DFT results

SiHI2 adsorbed on Si-terminated C54-TiSi2(111) precovered with 3.9 (Cp) per nm², periodic surface cell of 1.82 square nanometres by r²SCAN+rVV10//rev-vdW-DF2 (remark: the same calculation in rev-vdW-DF2 missed its lab check on clean surfaces; the layer rearranges into a higher form than its reference, and a lower one may exist; an adsorbed state may be short-lived; the layer has a lower arrangement that the search missed; the clean surface's cell may differ in width) => adsorption energy penalty vs. the clean surface (positive = weaker binding) 1.21 eV
amorphous HfO2 on amorphous In3GaZn2O8, Ga atom (bonded to 4 O at 1.80 to 1.93 Å; 3.7 Å from the defect's centre; 0.9 Å into the amorphous HfO2 from the interface) at N on O's site with added H (charge +6; 1.2 Å into the amorphous In3GaZn2O8 from the interface) in a stack by HSE06 ΔSCF (remark: atoms' shifts narrowly missed their lab check; one small model of the interface; includes a wider rearrangement of the stack; atoms move off their sites; includes this model's interface dipole) => core-level shift (CLS) of Ga 2p from its mean binding energy inside the pristine (defect-free) amorphous In3GaZn2O8 1.10 eV